Simulation summary

We ran ωB97M-V/SMD//B3LYP-D4 on the aqueous cleavage of the Si-O bond of SiF3-OSiH3 (a cluster model of SiO2) by water (helped by NH4⁺) (3 additional explicit H₂O, etchant at 1 mol L⁻¹, associative reaction path) (remark: this method missed its lab check) and found that its complexation free energy at 25 °C (reactant complex minus separated reactants) is 28.2 kJ mol⁻¹, its relative Gibbs energy of TS1 (Si-O formation, 25 °C, separated reactants taken as zero) is 35.4 kJ mol⁻¹, its relative free energy ΔG of the adduct IM1 at 25 °C (separated reactants taken as zero) is 15.7 kJ mol⁻¹, its ΔG(separated reactants → TS2) at 25 °C (H transfer) is 19.7 kJ mol⁻¹, its free energy of intermediate 2 (an adduct) with respect to the isolated reactants at 25 °C is 18.2 kJ mol⁻¹ and its ΔG(TS3, H transfer) vs. separated reactants at 25 °C is 42.0 kJ mol⁻¹.
We ran RPBE on oxygen vacancy near the a-SiO2/a-InGaZnO4 interface (model 2) (5.4 Å into the amorphous SiO2 from interface 1, total charge 0, reaction: Si-Si + H2S → Si-SH + H-Si) (remark: one path at one site in one model; an end point may not be fully relaxed; more than one step, with one saddle converged; not checked against measurements) and found that its transition-state energy relative to the isolated neutral site and gas-phase H2S is 2.86 eV.
We ran rev-vdW-DF2 on the band of the bend of OH bonded to two Hf (the 3rd highest in wavenumber of 5 such; one mode per cell) at the reacting site after the step O-H* + HfCl4 → O-HfCl3* + HCl on hydroxylated m-HfO2(-111) with 2.3 terminal and 2.3 bridging OH groups per nm² (1.3 nm² supercell) (remark: not checked against measurements; the product may have lower forms) and found that its IIR per cell (E ⊥ surface) is 64 km/mol.
We ran ωB97M-V//ωB97X-D3(BJ) on the gas-phase ligand exchange MoO2Cl2 + Al(N(CH3)2)3 → MoO2(N(CH3)2)Cl + Al(N(CH3)2)2Cl (remark: not checked against measurements) and found that its singlet TS enthalpy at 298 K with respect to the isolated reactants (step 1 of 2) is -60.6 kJ mol⁻¹.
When a Cl atom (in BCl2; bonded to B) of reacted BCl3 (split into BCl2 (on O and Ru) and Cl (on Ru)) on O(2×2)/Ru(0001) surface with hcp-site O at 1/4 ML coverage (adsorbate coverage of 0.99 per nm²) is calculated with PBEsol ΔSCF on r2SCAN+rVV10 geometries (remark: its lab check passed, but had no case like this; other products may be lower), the Cl 2p3/2 binding energy (referenced to the Fermi level, calibrated to one measured line) is 199.58 eV.
We ran r2SCAN molecular dynamics on the Si recoil in Si in No. 227 (144-atom simulation box at 0 K, one trajectory at recoil energy 22.6 eV, 4 bonded Si neighbours, knock-on along [-1 0.19 0] at 47° to the direction towards one of them, Si atom 4.3 Å forward along the recoil axis and 1.5 Å off it) and found that its time to peak potential energy is 101.0 fs, its distance of the primary knock-on atom (PKA) from its initial position when the potential energy is highest is 3.81 Å and its minimum Si–Si distance reached in the cell is 1.76 Å.
We ran LAK on r2SCAN geometries on an O atom (bonded to 3 In and 1 Ga; to 1 In, 1 Ga and 1 Zn without the defect; 2.49 Å from the defect) at interstitial H (charge -1; as H on metal; nearest metals Ga at 1.8 Å, Zn at 1.9 Å, In at 2.0 Å, Ga at 3.3 Å and Zn at 3.7 Å) in amorphous InGaZnO_x (In/Ga/Zn molar ratio 2/2/1) (remark: such values missed their lab check; a learned potential made the glass; usually not the lowest form at this charge) and found that its electric quadrupole coupling constant C_Q of the O-17 nucleus is -3.12 MHz.
When gaseous Pt(CO)3(PH3) is calculated with PBE0-D3(BJ), the μ is 3.23 D, the HOMO energy level is -6.92 eV, the calculated HOMO–LUMO gap is 5.83 eV, the zero-point vibrational energy (ZPVE) is 134.1 kJ mol⁻¹, the entropy at 298 K and standard pressure is 434 J/(mol K) and the strongest IR band position (harmonic) is 2114 cm⁻¹.
We ran B3LYP-D4/C-PCM with no outer waters on aqueous-phase [CdF2(OH)(H2O)]− (distorted tetrahedral, singlet) and found that its maximum harmonic vibrational wavenumber is 3828 cm⁻¹.
We ran rev-vdW-DF2//r2SCAN+rVV10 on the reaction Ga(NMe2)2* + F* + HNMe2(g) → Ga(NMe2)3* + HF(g) at a top Ga atom (originally bonded to 5 F) on five-coordinate site of GaF3(01-12) (surface unit cell of 2.01 nm²) (remark: not checked against measurements; a state may be metastable) and found that its ligand-uptake reaction energy is 0.24 eV.
We ran r²SCAN on an added La atom in organosilicate glass (SiCOH), methyl-to-silicon ratio 2:3 (charge state q = +1, lowest-energy site per supercell, averaged over supercells) (remark: this method missed its lab check; the glass is a bond-switching model) and found that its dNN of La is 2.13 Å.
When monoclinic (P21/c) Hf0.5Zr0.5O2 with In on 6.25% of the cation sites and Ta on 6.25% of the cation sites (stress-free, one quasi-random Hf14Zr14In2Ta2O64 cell) is calculated with r²SCAN, the tr(ε^S)/3 (static, relative) is 19.3, the lowest principal static κ at fixed strain is 15.8, the intermediate principal component of the static permittivity tensor (clamped) is 20.3 and the largest eigenvalue of the static dielectric tensor at fixed strain is 21.8.